DFT results

Y3Ag4InO8 [R-3m]
functional: DFT-PBEsol
remark: doubtful
directionally averaged hole effective mass (harmonic mean): 3.238 m_0

SrBaSi4 [F-43m, #216]
functional: r2SCAN+D3(BJ)
directionally averaged hole effective mass (harmonic mean): 0.272 m_0

SnCs2Cl4Br2 [C2/m, #12]
functional: DFT-r2SCAN
remark: doubtful
directionally averaged hole effective mass (harmonic mean): 2.291 m_0

In2LaNaCl6 [R3, #146]
functional: rev-vdW-DF2
directionally averaged hole effective mass (harmonic mean): 2.790 m_0

CaS2 [C2/c, #15]
functional: DFT-r2SCAN
remark: doubtful
directionally averaged hole effective mass (harmonic mean): 1.143 m_0

Cs2MgIBr3 [Immm]
functional: DFT-PBEsol
directionally averaged hole effective mass (harmonic mean): 1.009 m_0
Hill-averaged shear modulus GH: 6.58 GPa
Young's modulus E in the Hill approximation: 17.35 GPa
largest normal-mode wavenumber at the simulation cell's Brillouin-zone center: 220.8 cm^-1
ΔE_mix vs. I4/mmm Cs2MgBr4 and I4/mmm Cs2MgI4: 27.11 meV per atom
ν (Hill average): 0.319

TlGaCl2F4 [C2/m]
functional: BLYP
remark: doubtful
directionally averaged hole effective mass (harmonic mean): 1.510 m_0

Mg2CdZnS4 [R3m]
functional: r2SCAN+D3(BJ)
directionally averaged hole effective mass (harmonic mean): 1.188 m_0

PtHfSrBaO6 [Cm, #8]
functional: DFT-r2SCAN
remark: doubtful
directionally averaged hole effective mass (harmonic mean): 2.134 m_0

CsYIn2Cl6 [R3]
functional: DFT (LDA)
remark: doubtful: it relaxed to a cell whose proportions differ from the given one's by over 8%
directionally averaged hole effective mass (harmonic mean): 1.821 m_0

ZnSc2O4 [R3m, #160]
functional: DFT-PBEsol
directionally averaged hole effective mass (harmonic mean): 1.032 m_0
Hill-averaged shear modulus GH: 57.82 GPa
Young's modulus E in the Hill approximation: 155.1 GPa
C11: 265.4 GPa
C12: 161.4 GPa

ZnAsInS4 [Imma, #74]
functional: DFT-r2SCAN
remark: doubtful
directionally averaged hole effective mass (harmonic mean): 0.746 m_0

HfRb2Cl2I4 [C2/m, #12]
functional: DFT-r2SCAN
directionally averaged hole effective mass (harmonic mean): 1.308 m_0

HfPt2S2Se4 [Cm]
functional: optB88-vdW
directionally averaged hole effective mass (harmonic mean): 0.818 m_0

K3NbO4 [I4/mmm]
functional: TASK
remark: doubtful
directionally averaged hole effective mass (harmonic mean): 0.790 m_0

CaSrBa2Te4 [I4/mmm, #139]
functional: DFT-PBEsol
directionally averaged hole effective mass (harmonic mean): 0.338 m_0
Hill-averaged shear modulus GH: 19.68 GPa
Young's modulus E in the Hill approximation: 49.61 GPa
largest normal-mode wavenumber at the simulation cell's Brillouin-zone center: 133.8 cm^-1
ΔE_mix vs. P4/mmm BaSrTe2 and P4/mmm BaCaTe2: -0.519 meV per atom
ν (Hill average): 0.261

Zn5Cd2S4Se3 [R3m, #160]
functional: DFT-r2SCAN
directionally averaged hole effective mass (harmonic mean): 0.485 m_0

Ta2K3PO9 [P-3m1, #164]
functional: DFT-r2SCAN
remark: doubtful
directionally averaged hole effective mass (harmonic mean): 1.374 m_0

Ga2BP3 [P3m1]
functional: DFT-r2SCAN
directionally averaged hole effective mass (harmonic mean): 0.245 m_0

Li2In2S3Se [C2]
functional: rev-vdW-DF2
directionally averaged hole effective mass (harmonic mean): 0.565 m_0

As4Se4IBr3 [Cm]
functional: r2SCAN+D3(BJ)
directionally averaged hole effective mass (harmonic mean): 1.089 m_0
largest normal-mode wavenumber at the simulation cell's Brillouin-zone center: 257.5 cm^-1
ΔE_mix vs. P21/m AsSeBr and P21/m AsSeI: 1.144 meV per atom

Sr2BaSb2 [P-3m1, #164]
functional: mTASK
directionally averaged hole effective mass (harmonic mean): 0.412 m_0

AlGa2In2N5 [I-4m2, #119]
functional: DFT-PBEsol
directionally averaged hole effective mass (harmonic mean): 0.262 m_0
Hill-averaged shear modulus GH: 80.50 GPa
Young's modulus E in the Hill approximation: 208.1 GPa
C11: 303.6 GPa
C12: 60.82 GPa

ScSrBaSbO6 [F-43m, #216]
functional: vdW-DF3-opt1
directionally averaged hole effective mass (harmonic mean): 1.143 m_0
Hill-averaged shear modulus GH: 98.88 GPa
Young's modulus E in the Hill approximation: 244.0 GPa
largest normal-mode wavenumber at the simulation cell's Brillouin-zone center: 768.8 cm^-1
ν (Hill average): 0.234
polycrystalline longitudinal elastic wave velocity vl: 6.885 km s⁻¹